{"compound": "monoclinic Sr2MoAgO6 (strontium molybdenum silver oxide)", "space_group": "C2/m, No. 12", "method": "r2SCAN", "average distance from Sr to its 5 nearest neighbors [Å]": 2.547}
{"compound": "monoclinic Sr3IrO6 (strontium iridium oxide)", "space_group": "C2/m, No. 12", "method": "HSE06", "average distance from Sr to its 5 nearest neighbors [Å]": 2.509}